DFT results

Compound & System & Method & Remark & Defect–wall interaction energy, with attraction counted as positive [eV] & Absolute difference in defect energy between the two domains [eV] \\
\hline
Sc in place of Al paired with a vacancy of N at the 180° domain wall on (10-10) in wurtzite AlN & the zigzag inversion boundary IDB*, charge +1, defect at (0.333, 0.667, 0) and (-0.333, 0.333, 0) of the non-polar parent's cell, one defect per 93 Å² of wall & r2SCAN+rVV10 & not checked against measurements; uncorrected for its images' field, which can attract the wall & 0.313 & 0.000 \\